First-principles data

PBEsol predicts that ScAgZn₂ (Fm3̄m, #225) has a V/N of 16.0 Å³/atom.